Simulation summary

Q: What does GGA-PBEsol give for ordered K0.75Rb0.25TlS (space group P3m1)?
A: The static k value is 10.0.

Q: What does r²SCAN give for AsCl5Fr2 (space group I4mm) ((001) in-plane biaxial strain of +1.5%, no out-of-plane cell relaxation)?
A: The static k value is 6.9.

Q: What does GGA-PBEsol give for Ga2S2Te (space group I41md) (+0.75% biaxial strain in the (110) plane)?
A: The static k value is 9.5.

Task: estimate the GGA-PBEsol result for IKO6Sr2 (space group R-3) ((11-20) in-plane biaxial strain of +1.5%, no out-of-plane cell relaxation).
Answer: static k value 10.3